PBE gives LiSrAlP2 (P21/c) a density of 2.87 g/cm³, an energy above competing phases of -66 meV/atom and a cohesive energy of 3.68 eV/atom.
r2SCAN gives V3AsN (Cmcm) (non-spin-polarized) a density of 6.78 g/cm³, a cohesive energy of 5.19 eV/atom and a states at Fermi level of 0.78 per eV per atom.
PBE gives LuMgRhSn (F-43m) a density of 8.64 g/cm³, a cohesive energy of 4.10 eV/atom and a states at Fermi level of 0.52 per eV per atom.
Measurements on LiOH(H2O) (monoclinic, C2/m) find a density of 1510 kg/m³ (298 K). r2SCAN+rVV10 gives LiOH·H2O (Cm) a density of 1.57 g/cm³, an energy above competing phases of 74 meV/atom and a cohesive energy of 3.70 eV/atom.
PBE gives La4Pt5Bi (P4/m) (non-spin-polarized) a density of 11.72 g/cm³, a cohesive energy of 5.79 eV/atom and a states at Fermi level of 0.49 per eV per atom.
r2SCAN predicts that Na4AgHg2Cd (P-4m2) has a density of 6.51 g/cm³, a cohesive energy of 1.29 eV/atom and a states at Fermi level of 0.41 per eV per atom.
r2SCAN+rVV10 gives SrCdSb2 (Imm2) a density of 6.24 g/cm³, an energy above competing phases of 4 meV/atom and a cohesive energy of 2.92 eV/atom.
r2SCAN gives NbMoF8 (Cmmm) a density of 4.47 g/cm³, an energy above competing phases of 117 meV/atom and a cohesive energy of 4.83 eV/atom.
r2SCAN gives Ga6P7H3 (P1) a density of 3.65 g/cm³, an energy above competing phases of 32 meV/atom and a cohesive energy of 3.35 eV/atom.
r2SCAN+rVV10 predicts that CuMg2BSe4 (Pc) has a density of 4.31 g/cm³, an energy above competing phases of 80 meV/atom and a cohesive energy of 3.88 eV/atom.
r2SCAN+rVV10 gives vanadium tetrachloride (P-43m) a density of 2.27 g/cm³, an energy above competing phases of 13 meV/atom and a cohesive energy of 3.48 eV/atom.
r2SCAN predicts that CdVO3 (Cmcm) has a density of 4.35 g/cm³, an energy above competing phases of 25 meV/atom and a cohesive energy of 4.96 eV/atom.
r2SCAN predicts that Ho6OsAu2 (P-62m) has a density of 11.65 g/cm³, an energy above competing phases of 18 meV/atom and a states at Fermi level of 1.03 per eV per atom.
Experiment gives KAuF4 (I4/mcm) a density of 5.07 g/cm³ (KBrF4 type, powder, X-ray density). r2SCAN predicts that potassium tetrafluoroaurate (I4/mcm) has a density of 5.07 g/cm³, an energy above competing phases of -109 meV/atom and a cohesive energy of 3.26 eV/atom.
r2SCAN gives Na2ZnH4 (P21/m) a density of 2.11 g/cm³ and a cohesive energy of 2.08 eV/atom.
r2SCAN+rVV10 gives Cs2CeAt6 (C2/m) a density of 6.25 g/cm³ and an energy above competing phases of -1 meV/atom.
r2SCAN gives MgSO3·5H2O (P1) a density of 1.89 g/cm³, an energy above competing phases of 43 meV/atom and a cohesive energy of 3.82 eV/atom.
r2SCAN+U gives Mg12Mn2GeO16 (I4/mmm) a density of 3.98 g/cm³.
PBE predicts that TlSbSe2 (P21/m) has a density of 6.72 g/cm³, an energy above competing phases of 18 meV/atom and a cohesive energy of 2.82 eV/atom.
r2SCAN predicts that LiBaBi (P4/nmm) has a density of 5.96 g/cm³, an energy above competing phases of -64 meV/atom and a cohesive energy of 3.00 eV/atom.
r2SCAN gives MgMn4O8 (Cm) a density of 4.67 g/cm³, an energy above competing phases of 2 meV/atom and a cohesive energy of 5.08 eV/atom.
r2SCAN predicts that BaSrTaMoO6 (F-43m) has a density of 7.37 g/cm³, an energy above competing phases of 17 meV/atom and a cohesive energy of 6.42 eV/atom.
As measured, Mg(ClO4)2 (P21/c) has a density of 2.6 g/cm³ (298 K). r2SCAN gives magnesium perchlorate (R-3) a density of 2.47 g/cm³, an energy above competing phases of 80 meV/atom and a cohesive energy of 2.99 eV/atom.
r2SCAN+U gives Ba4Fe4O9 (Cmmm) a density of 5.88 g/cm³.